DFT results

v2-sregTM run on TiTaNbMo6 [P312, #149] finished: density of states within about 0.2 eV of the Fermi energy = 0.711 states/eV per atom